Simulation summary

r2SCAN run on Pd₂CuSn in P4/mmm finished: DOS within ~0.4 eV of EF = 0.397 states/eV per atom
LDA run on Ti₅Fe₄Ga in P4/mmm (remark: doubtful: it includes the strain energy of another functional's geometry) finished: formation energy from the elements = -0.42 eV/atom
WC run on Nb₈Ru in I4/mmm finished: calculated energy gap = 0.00 eV
HSE06 run on Hf₂Ta₃Ge₄ in P2₁/c, Ge_Ta⁰ (14-fold site), simulation box of 36 atoms finished: DOS within ~0.4 eV of EF = 0.279 states/eV per atom